First-principles data

PBE gives RbBF₄ (space group Pnma) (compare: elements) a band gap in PBE of 7.66 eV.

HSEsol predicts that SrCs₂Br₂Cl₂ (space group I4/mmm) has a calculated least direct gap of 5.69 eV, a density of 3.46 g/cm³ and an energy above competing phases of 10 meV/atom.

HSE06 gives Sn₂KCs (space group C2/c) a calculated least direct gap of 1.43 eV.

PBE predicts that AlEu₂F₇ (space group P1̄) has a magnetic moment of 1.40 μB/atom.

r2SCAN+rVV10 gives Mn2PoTe (space group P-6m2) a largest atomic moment of 4.36 μB, a magnetisation of 0.00 T and a lead of parallel spins over the best other order of -148 meV per magnetic atom.

PBE predicts that VTaMg₂O₆ (space group R3) has a volume of 10.9 Å³/atom.

a test of r2SCAN's magnetic order (no splitting calculated) predicts that ReYSr₂O₆ (space group P2₁/c) has a mean altermagnetic splitting in HSE06 of 0.000 eV.

r2SCAN predicts that PbMnAs (space group P4/nmm) has a largest atomic moment of 3.87 μB, a magnetisation of 0.00 T, a size of the spin polarisation at Fermi level of 0.0 % and a lead of parallel spins over the best other order of -133.1 meV per magnetic atom.

PBE gives TiS (space group Pm3̄m) a density of 4.66 g/cm³, an energy above competing phases of 379 meV/atom, a cohesive energy of 5.28 eV/atom and a states at Fermi level of 0.36 per eV per atom. When TiS (P63/mmc) is measured, the density is 4.57 g/cm³ (x-ray).

r2SCAN+rVV10 gives LiAg3HfSe4 (space group P-43m) a volume of 25.7 Å³/atom.

r2SCAN predicts that MnCN₂ (space group R3̄m) has a shear modulus of 32 GPa and a Young's modulus of 88 GPa.

PBEsol against the same structure gives ScF₃ (space group Pm3̄m) (compare: structure) an energy in PBEsol above the lower structure in its try's report of -62 meV per atom.

PBE predicts that orthorhombic Bi₂SiO₅ (space group Cmc2₁) has a volume of 14.6 Å³/atom.

PBEsol+DMFT at 600 K, paramagnetic gives VMnCaTe₃ (space group P6̄m2) (double counting: following, kelvin: 600) a gap of the paramagnet by DMFT of 0.7 eV, a paramagnet's largest lasting local moment along one axis by DMFT of 4.8 μB and a largest instantaneous local moment along one axis by DMFT of 4.80 μB.

PBEsol predicts that CdRbBrCl₂ (space group P4/mbm) has a magnetic moment of 0.00 μB/atom.

r2SCAN+U gives quadruple perovskite Fe₄Cu₃DyO₁₂ (space group Im3̄) (remark: 4f moments left out) a largest atomic moment of 3.90 μB, a magnetisation of 0.00 T and a lead of parallel spins over the best other order of -200 meV per magnetic atom.

r2SCAN gives YCo3C (space group Pm-3m) a volume of 12.4 Å³/atom.

an optimally tuned hybrid gives VNa₅O₄F₂ (space group P2₁) a calculated band gap of 7.49 eV.

r2SCAN gives Be₃CoMo₂ (space group P6₃/mmc) a magnetic moment of 0.00 μB/atom.

r2SCAN+rVV10 predicts that MoBe₂ZnN₄ (space group Pmn2₁) has a magnetic moment of 0.00 μB/atom.

r2SCAN+rVV10 gives Os₃CaP₃ (space group Fmmm) a formation energy of -0.55 eV/atom.

r2SCAN+D4 predicts that SO₂Cl₄ (space group Fdd2) has a magnetic moment of 0.00 μB/atom.

r2SCAN+rVV10 gives Nb₃CsS₆ (space group P6̄2m) a volume of 25.8 Å³/atom.

r2SCAN+U predicts that Cs₃Ni₂As₃O₁₀ (space group P1) has a volume of 18.5 Å³/atom.

r2SCAN gives ZrMnAl (space group Amm2) a density of 5.55 g/cm³, a cohesive energy of 4.59 eV/atom and a states at Fermi level of 0.56 per eV per atom.

r2SCAN+U predicts that LiNiFe2F8 (space group P-1) has a calculated band gap of 0.86 eV.

r2SCAN+U predicts that CuNi3MnO5 (space group Cm) has a formation energy of -1.28 eV/atom.

G0W0 with spin-orbit coupling gives Zn₂Hg₂OF₆ (space group Fd3̄m) a calculated band gap of 3.13 eV.

r2SCAN predicts that Sn₉Au₇Sr₄ (space group P4̄m2) has a volume of 25.8 Å³/atom.

r2SCAN predicts that Ba7Gd2O10 (space group R-3m) has a volume of 19.2 Å³/atom.

r2SCAN gives RuV₃Hf₂ (space group P6₃/mmc) a bulk modulus of 185 GPa.

r2SCAN predicts that Ga₉Sr₂Li₈ (space group R3m) has a density of 4.11 g/cm³, an energy above competing phases of 87 meV/atom, a cohesive energy of 2.54 eV/atom and a states at Fermi level of 0.40 per eV per atom.